DFT results

Task: estimate the r²SCAN+rVV10 result for a surface O atom (bonded to 4 Mg, and to Si of the adsorbate; 0.6 Å above the adsorbate-free surface's top heavy atom) beside intact adsorbed SiHCl3 on bare, unpassivated (100) MgO (coverage 0.71 per nm²) (remark: a bond of the surface opens).
Answer: shortest O-Mg bond distance 2.25 Å, max. O-Mg bond distance 2.36 Å and O–Si bond length to the adsorbate 1.66 Å